1. delta-GaSe in P6₃mc, hexagonal, -2% uniaxial deformation along [1-100]: rVV10 strain energy Es 2.569 meV atom⁻¹, applied uniaxial stress (σ > 0 for tension) -1.614 GPa
2. ordered ZnGe₀.₅Si₀.₅N₂ in I-4, tetragonal, biaxial ε∥ = -1%, (001) plane: PET-MAD-S 1.6 (machine-learned potential) strain energy Es 1.760 meV atom⁻¹, mean in-plane stress σ∥ (positive = tensile) -2.653 GPa